Calculated properties

1. Au2CuAsO4 [P1, triclinic]: GGA-PBEsol volume 14.5 Å³/atom